First-principles data

crystal	symmetry	functional	volume per atom [Å^3/atom]
orthorhombic MoGaAs	Fdd2	DFT (r2SCAN)	15.6
CuIn2GeO6	P21/m	DFT (r2SCAN)	11.5